Q: What does DFT-r2SCAN give for a Zn atom (bonded to 4 O; 2.51 Å from the defect) at interstitial H (charge +1; as a hydroxyl; nearest metals Zn at 2.3 Å, Zn at 2.5 Å, Zn at 2.5 Å, Zn at 2.6 Å and Zn at 2.7 Å) in Ga-Zn-O in the amorphous phase (Ga:Zn at. ratio 1:5) (remark: such values missed their lab check; a learned potential made the glass)?
A: The zinc-67 quadrupolar coupling C_Q is 11.3 MHz and the electric-field-gradient (EFG) asymmetry η is 0.65.